{"formula": "4H-SiC", "sg": "P6_3mc", "case": "Si-site S (SSi), on the quasi-cubic site of Si, net spin 1 μB at charge +1 and 0 μB at charge 0", "xc": "HISS", "remark": "the same atoms are lower as another defect; such values missed their lab check", "FWHM at 0 K of the luminescence from electron capture by a centre of charge +1 [eV]": 0.43, "emission bandwidth at 0 K for hole capture by a center of charge 0 [eV]": 0.45}
{"formula": "monoclinic HfO2", "sg": "P2_1/c", "case": "Hf-site Hg (HgHf), net spin 1 μB at charge +1 and 0 μB at charge 0", "xc": "DD-r2SCAN", "remark": "such values missed their lab check", "FWHM at 0 K of the luminescence from electron capture by a centre of charge +1 [eV]": 0.46}
{"formula": "monoclinic InGaZnO4", "sg": "P2/m", "case": "complex of an O-site vacancy and Zn-site Al (VO–AlZn), with its cations ordered, on the O site with 3 In + 1 Zn neighbours at a mean 2.12 Å, net spin 1 μB at charge +2 and 0 μB at charge +1, in a metastable form at charge +1", "xc": "HISS", "remark": "one charge is never the lowest (negative U); the pair isn't bound at some charges; such values missed their lab check", "emission bandwidth at 0 K for hole capture by a center of charge +1 [eV]": 0.46}
{"formula": "zinc-blende ZnS", "sg": "F-43m", "case": "Zn-site Sn (SnZn), net spin 1 μB at charge +1 and 0 μB at charge 0", "xc": "r2SCAN meta-GGA", "remark": "such values missed their lab check", "FWHM at 0 K of the luminescence from electron capture by a centre of charge +1 [eV]": 0.30, "emission bandwidth at 0 K for hole capture by a center of charge 0 [eV]": 0.27}
{"formula": "beta-Si3N4", "sg": "P6_3/m", "case": "N-site Ge (GeN), on the N site with 3 Si neighbours at a mean 1.74 Å, net spin 0 μB at charge +3 and 1 μB at charge +2, in a metastable form at charge +2", "xc": "HSE06 hybrid DFT", "remark": "it has rearranged away from the named sites; one charge is never the lowest (negative U); such values missed their lab check", "FWHM at 0 K of the luminescence from electron capture by a centre of charge +3 [eV]": 0.49}
{"formula": "zinc-blende SiGe", "case": "Si-site Fe (FeSi), an ordered alloy, net spin 5 μB at charge -1 and 4 μB at charge -2", "xc": "HISS", "remark": "such values missed their lab check", "FWHM at 0 K of the luminescence from electron capture by a centre of charge -1 [eV]": 0.07, "emission bandwidth at 0 K for hole capture by a center of charge -2 [eV]": 0.07}
{"formula": "wurtzite ZnO", "sg": "P63mc", "case": "interstitial N, net spin 0 μB at charge +3 and 1 μB at charge +2", "xc": "HISS", "remark": "the same atoms are lower as another defect; one charge is never the lowest (negative U); such values missed their lab check", "FWHM at 0 K of the luminescence from electron capture by a centre of charge +3 [eV]": 0.51}
{"formula": "monoclinic ZrO2", "sg": "P2_1/c", "case": "Zr-site W (WZr), net spin 0 μB at charge +2 and 1 μB at charge +1", "xc": "r2SCAN meta-GGA", "remark": "such values missed their lab check", "FWHM at 0 K of the luminescence from electron capture by a centre of charge +2 [eV]": 0.53}
{"formula": "HfZrO4", "sg": "Pc", "case": "Mn on Hf's site, net spin 4 μB at charge -1 and 5 μB at charge -2", "xc": "r2SCAN meta-GGA", "remark": "the host also self-traps holes; such values missed their lab check", "emission bandwidth at 0 K for hole capture by a center of charge -2 [eV]": 0.52}
{"formula": "wurtzite GaN", "sg": "P63mc", "case": "K on Ga's site, net spin 0 μB at charge +2 and 1 μB at charge +1", "xc": "HISS", "remark": "the spin is unsure; may be a broken-symmetry spin state; such values missed their lab check", "FWHM at 0 K of the luminescence from electron capture by a centre of charge +2 [eV]": 0.42}
{"formula": "α-quartz SiO2", "case": "Si-site C (CSi), net spin 1 μB at charge -1 and 0 μB at charge -2", "xc": "DD-r2SCAN", "remark": "it has rearranged away from the named sites; one charge is never the lowest (negative U); the same atoms are lower as another defect; such values missed their lab check", "emission bandwidth at 0 K for hole capture by a center of charge -2 [eV]": 0.79}
{"formula": "Si", "case": "substitutional Ni atom (NiSi), net spin 1 μB at charge -1 and 2 μB at charge -2", "xc": "DD-r2SCAN", "remark": "the spin is unsure; such values missed their lab check", "emission bandwidth at 0 K for hole capture by a center of charge -2 [eV]": 0.12}
{"formula": "diamond-cubic Ge", "sg": "Fd-3m", "case": "Rh on Ge's site, net spin 1 μB at charge 0 and 0 μB at charge -1", "xc": "HISS", "remark": "such values missed their lab check", "FWHM at 0 K of the luminescence from electron capture by a centre of charge 0 [eV]": 0.11, "emission bandwidth at 0 K for hole capture by a center of charge -1 [eV]": 0.11}
{"formula": "AlN", "case": "complex of an Al-site vacancy and Al-site Be (VAl–BeAl), net spin 1 μB at charge -1 and 0 μB at charge -2", "xc": "r2SCAN meta-GGA", "remark": "the spin is unsure; may be a broken-symmetry spin state; the pair isn't bound at some charges; such values missed their lab check", "FWHM at 0 K of the luminescence from electron capture by a centre of charge -1 [eV]": 0.45, "emission bandwidth at 0 K for hole capture by a center of charge -2 [eV]": 0.48}
{"formula": "beta-Ga2O3", "sg": "C2/m", "case": "O-site C (CO), on the O site with 3 Ga neighbours at a mean 1.91 Å, net spin 1 μB at charge +3 and 0 μB at charge +2, in a metastable form at charge +3", "xc": "DD-r2SCAN", "remark": "it has rearranged away from the named sites; one charge is never the lowest (negative U); the host also self-traps holes; such values missed their lab check", "emission bandwidth at 0 K for hole capture by a center of charge +2 [eV]": 0.56}
{"formula": "α-Al2O3", "sg": "R-3c", "case": "Ru interstitial (Ru(i)), net spin 2 μB at charge +4 and 1 μB at charge +3", "xc": "r2SCAN meta-GGA", "remark": "the same atoms are lower as another defect; it has rearranged away from the named sites; an unsure charge correction; such values missed their lab check", "FWHM at 0 K of the luminescence from electron capture by a centre of charge +4 [eV]": 0.69}